Computed values

compound & space group & method & calculated E$_{gap}$ [eV] \\
\hline
Sc5RuAg4 & P4/mmm & r²SCAN & 0.00 \\